HSE06 run on CaCoAuGe2 (space group I-4m2) (remark: doubtful) finished: formation enthalpy = -0.5 eV atom⁻¹
PBEsol run on ZrCrV₄C₂ (space group C2/m, #12), superlattice period 2 + 2 finished: formation enthalpy = -0.3 eV atom⁻¹
SCAN+rVV10 run on MnCo₃Ga₂ (space group Cmmm, #65) (remark: doubtful: it includes the strain energy of another functional's geometry) finished: formation enthalpy = -0.3 eV atom⁻¹
PBEsol run on YBiIn2O6 (space group P-6m2), 2 + 2 superlattice finished: formation enthalpy = -2.0 eV atom⁻¹